DFT results

gaseous NbS2⁻, triplet, anion of: niobium disulfide by ωB97X-D3(BJ) => Nb–S distance (center to ligand) 2.194 Å, S–Nb–S angle 124 deg